Ca3SnSe4 (P4/mmm)
functional: optB86b-vdW
formation energy: -1.70 eV per atom

ZrWO4 (I4_1/amd, tetragonal)
functional: r2SCAN+U
formation energy: -2.87 eV per atom

TiVB4 (P6/mmm, hexagonal)
functional: DFT (r2SCAN)
formation energy: -0.94 eV per atom

Ga4SnSb2Te (I-42m)
functional: hybrid DFT (HSE06)
formation energy: -0.23 eV per atom

Zn4TeS3 (R3m)
functional: hybrid DFT (HSE06)
formation energy: -0.82 eV per atom

Ag2HgGeSeS3 (Pmn2_1, orthorhombic)
functional: r2SCAN+rVV10
formation energy: -0.26 eV per atom

WMo2NiB3 (Cmcm, orthorhombic)
functional: DFT (r2SCAN)
formation energy: -0.49 eV per atom

Ti8C3N4 (P4_332, cubic)
functional: r2SCAN+rVV10
formation energy: -1.59 eV per atom